{"compound": "InGaZnO4 in a low-density amorphous state at 5.24 g/cm³", "system": "H atom (neighbours Zn at 1.53 Å (which has 3 O), In at 2.39 Å (6 O); nearest O at 2.49 and 2.52 Å) at an O vacancy holding one H (charge -1; as H on metal; the missing O was bonded to 2 In and 1 Zn; nearest metals In at 1.6 Å, In at 1.8 Å, Zn at 2.2 Å, Zn at 2.6 Å and In at 3.4 Å)", "method": "LAK on r2SCAN geometries", "remark": "such values missed their lab check, which had only other elements; a learned potential made the glass; metals trap two of the electrons, and in HSE06 such forms are almost never as stable as charge +1", "quadrupole coupling C_Q of ²H [MHz]": 0.079, "field-gradient asymmetry η": 0.13}